Computed values

## Sb2Se2Te [R-3m]
GW (G₀W₀@PBE) results
computed band-gap energy: 0.3 eV

## CaO6PbSrTi [I-4, no. 82], -2.25% biaxial strain in the (001) plane
PBEsol results
computed band-gap energy: 1.8 eV

## F3SnTl [Pm-3m, no. 221], at 1.5 GPa
HSE06@PBE results
computed band-gap energy: 0.7 eV

## wurtzite BeO, +1% uniaxial strain along [11-20]
HSE06@PBE results
computed band-gap energy: 9.4 eV
measured: unstrained BeO (P63mc): band gap = 10.5 eV (300 K, average over anisotropy)

## ordered Mg0.5Zn0.5O [R3m, no. 160], +2.4% biaxial strain in the (0001) plane, other dimensions held
PBE results
computed band-gap energy: 1.6 eV
measured: Mg0.5Zn0.5O (alloy): band gap = 4.5 eV (film)

## NbO6Ta2 [P-3m1, no. 164], +2.4% biaxial strain in the (0001) plane
PBE results
computed band-gap energy: 0.0 eV

## C4HfNb2Ta [C2/m, no. 12]
PBE results
computed band-gap energy: 0.0 eV

## orthorhombic GeNi, -3% biaxial strain in the (010) plane, other dimensions held
LDA results
computed band-gap energy: 0.0 eV

## Al2InN4Y [C2/m, no. 12]
PBEsol results
computed band-gap energy: 1.9 eV

## ordered Hf0.75Zr0.25O2 [P-4m2, no. 115], -1.2% biaxial strain in the (001) plane
PBE results
computed band-gap energy: 4.4 eV

## AlInO3 [R32, no. 155]
r2SCAN results
computed band-gap energy: 3.2 eV

## In2SSeTe, ultrathin sheet
HSE03 results
computed band-gap energy: 0.0 eV

## ScFe5 [P6/mmm], at 2 GPa
PBEsol results
computed band-gap energy: 0.0 eV

## HfTa3Si4 [Pmma], at 1.5 GPa
LDA results
computed band-gap energy: 0.0 eV

## Mg2ZrTiS6 [R3], -3% uniaxial strain along [11-20]
GW (G₀W₀@PBE) results
computed band-gap energy: 2.0 eV

## double perovskite AgCs2F6In [Fm-3m, no. 225]
PBE results
computed band-gap energy: 2.1 eV